Calculated properties

Compound & Case & Functional & Remark & Percent change in the distance between cation planes 1 and 2 with respect to the bulk (counting inward from each surface and averaging the two) [%] & Percent change in the distance between cation planes 2 and 3 with respect to the bulk (counting inward from each surface and averaging the two) [%] \\
\hline
a free-standing (101) film of 5 cation layers cut from tetragonal (P42/nmc) ZrO2 & indexed on a 3.6 × 3.6 × 5.2 Å cell, with 1 HF taken up on each face per 45 Å² cell & r2SCAN+rVV10 & not checked against measurements & -0.7 & 0.1 \\